DFT results

[r²SCAN+rVV10] lone Al adatom on 3% biaxially compressed Ag(111): shortest interatomic distance to Ag at the equilibrium adsorption site (lowest in energy) = 2.59 angstrom, Δz from the clean surface's topmost atom, at the most stable binding site = 2.00 angstrom, Bader partial charge at the energetically preferred site = 0.77 e, absolute Hirshfeld spin moment of the adatom at its most stable site = 0.00 μB, energy cost of moving from the fcc to the hcp hollow = 0.030 eV